| Compound | Symmetry | Case | Method | Remark | Result | experimental value |
|---|---|---|---|---|---|---|
| CaB2I8 | P-3m1, No. 164 | - | PBE+D3(BJ) | - | hole mass (harmonic mean over directions) 2.315 m_e | - |
| MnCl2 | C2/m, No. 12 | (001)-plane biaxial strain: -2% | rev-vdW-DF2 | doubtful | hole mass (harmonic mean over directions) 1.688 m_e | - |
| AlNbC2 | P63mc, No. 186 | - | optB88-vdW | doubtful | hole mass (harmonic mean over directions) 0.332 m_e | - |
| MgCd2ZnS4 | Pm | +2.4% biaxial strain in the (001) plane | DFT (LDA) | - | hole mass (harmonic mean over directions) 0.424 m_e; energy relative to the unstrained cell 7.398 meV/atom; mean in-plane stress, positive in tension 2.248 GPa | - |
| TiHfO4 | Cmmm, No. 65 | - | DFT-PBEsol | - | hole mass (harmonic mean over directions) 1.988 m_e | - |
| LaCuOSe | P4/nmm, No. 129 | - | LDA (VWN) | - | hole mass (harmonic mean over directions) 0.529 m_e | LaCuOSe (P4/nmm): hole mass = 1.6 m_e (film, 1.7e+21 carriers per cm³, Mg-doped, degenerate, Drude analysis with Hall data, free-carrier absorption) |
| Hf2ZrTiO8 | P-42m | +1.2% biaxial strain in the (001) plane | DFT (r2SCAN) | doubtful | hole mass (harmonic mean over directions) 2.469 m_e; energy relative to the unstrained cell 4.161 meV/atom | - |
| Ga2AlP3 | Cmc21, No. 36 | (100)-plane biaxial strain: +0.8% | revPBE | - | hole mass (harmonic mean over directions) 0.328 m_e | - |
| Sc4In3N7 | R-3m, No. 166 | ordered, space group R-3m, 43% unlike pairs | WC | - | hole mass (harmonic mean over directions) 0.424 m_e; energy relative to the R3m order 9.388 meV/atom | - |
| W4S3Se5 | P3m1 | +2% biaxial strain in the (0001) plane, other dimensions held | PBE+D3(BJ) | - | hole mass (harmonic mean over directions) 0.839 m_e; energy relative to the unstrained cell 11.60 meV/atom; mean in-plane stress, positive in tension 4.831 GPa | - |
| ScSnGeSbSe5 | P3m1, No. 156 | (0001)-plane biaxial strain: -2% | rVV10 | doubtful: the gap is so narrow that the bands may be inverted | hole mass (harmonic mean over directions) 0.472 m_e | - |
| HfSi4C5 | I-4, No. 82 | - | GFN1-xTB (tight binding) | doubtful | hole mass (harmonic mean over directions) 5.900 m_e | - |
| InAlO3 | R-3c, No. 167 | - | DFT-PBEsol | - | hole mass (harmonic mean over directions) 1.690 m_e | - |
| Ba2ZrPbO6 | P4/mmm | - | DFT-PBEsol | doubtful | hole mass (harmonic mean over directions) 1.174 m_e | - |
| half-Heusler NbFeBi | F-43m | - | BLYP | - | hole mass (harmonic mean over directions) 1.042 m_e; shear modulus (Hill average) 42.43 GPa; Young's modulus (Hill average) 114.4 GPa; elastic constant C11 232.6 GPa; elastic constant C12 72.50 GPa | - |
| Ca4SnPbO8 | P2/m, No. 10 | (100)-plane biaxial strain: -3% | DFT-PBE | doubtful | hole mass (harmonic mean over directions) 2.160 m_e | - |
| ZnCd3Te4 | P-43m, No. 215 | - | DFT-PBE | - | hole mass (harmonic mean over directions) 0.152 m_e | - |
| Mg2GeSnO6 | Cc, No. 9 | - | AM05 | - | hole mass (harmonic mean over directions) 4.591 m_e | - |
| Cd2SSe | P3m1, No. 156 | (0001)-plane biaxial strain: +0.5% | DFT-PBEsol | - | hole mass (harmonic mean over directions) 0.216 m_e; energy relative to the unstrained cell 0.354 meV/atom; mean in-plane stress, positive in tension 0.431 GPa | - |
| ScInN2 | R-3m, No. 166 | - | vdW-DF-cx | doubtful | hole mass (harmonic mean over directions) 0.418 m_e | - |
| In2GaAlO6 | R3, No. 146 | - | DFT-PBE | - | hole mass (harmonic mean over directions) 1.931 m_e | - |
| SiO2 | P6222 | +0.75% uniaxial strain along [1-100] | DFT-PBEsol | doubtful | hole mass (harmonic mean over directions) 2.441 m_e | - |
| InGaO3 | R-3 | +2.4% biaxial strain in the (0001) plane | WC | - | hole mass (harmonic mean over directions) 2.283 m_e | - |
| marcasite-type OsSb2 | - | [100] axis strained uniaxially by -1% | DFT-PBEsol | - | hole mass (harmonic mean over directions) 0.408 m_e; energy relative to the unstrained cell 1.420 meV/atom; uniaxial stress, positive in tension -2.128 GPa | - |